Calculated properties

According to r2SCAN, WGaAl4 in P6322 has a volume of 15.1 Å3/atom.
According to r2SCAN, Ba2PdGe6 in P-3m1 has a volume-normalized absorption cross section of a small nanosphere in water (400–700 nm) of 15 μm²/μm³ and a volume-normalized absorption cross section of a small nanosphere in water (700–1350 nm) of 4.5 μm²/μm³.